Simulation summary

Compound	Space group	Case	observed	Theory	Remark	Work function [eV]
hcp silver	P63/mmc	(0001) surface, 7.1 Å film	Ag (Fm-3m): work function = 4.74 eV	PBEsol	-	4.62
BaCoMnGe2	Fdd2	(010) surface, 8.0 Å film	-	PBE	doubtful	3.45
Zr4S4Te3Se	-	sheet	-	PBEsol	doubtful	4.88
ruthenium monophosphide	-	film with its surfaces parallel to the (100) planes, about 8 Å thick, with Sb for the outermost P	-	r2SCAN	-	4.44
AuPt	R-3m	(10-10) surface, 4.9 Å film	-	PBEsol	-	5.77
ZrTaS4	-	sheet	-	PBEsol	-	5.26
GeBiSbTe4	R3m	sheet, 2 layers	-	rev-vdW-DF2	doubtful	4.48
TaN	-	(10-10) film, about 8 Å thick	-	PBEsol	-	4.00
ordered SnTe0.5S0.5Se	P2/m	nanosheet, 2 layers	-	PBE+D3(BJ)	-	5.35
MnP-type chromium arsenide	-	(0 1 0) surface, 7.2 Å film	-	PBE	-	4.75
In	I4/mmm	(001) surface, 4.3 Å film	In (I4/mmm): work function = 4.09 eV (polycrystal, photoelectric effect)	PBEsol	-	3.93
Ta2PdS3Se3	-	P incorporated on the Se sublattice (PSe) (site 1 of 3) in a sheet, 1 in 9	-	PBE	-	5.45